DFT results

## K3AuPo2 in R-3c, start: r²SCAN
G0W0@r²SCAN results
least direct gap by G0W0 from r2SCAN: 3.25 eV
excess of the least direct gap over the band gap by G0W0 from r2SCAN: 0.26 eV

## SbO(PO4) in C2/c
r²SCAN results
electronic permittivity: 3.05

## Na3BN2 in C2/m
r²SCAN+rVV10 results
density: 2.20 g/cm³
energy above competing phases: 35 meV/atom
cohesive energy: 3.85 eV/atom
experiment: Na3BN2 (monoclinic, P21/c): density 2.15 g/cm³ (X-ray density from lattice parameters)

## Cs2PtCl3F3 in R3m
r²SCAN+rVV10 results
volume: 25.8 Å³/atom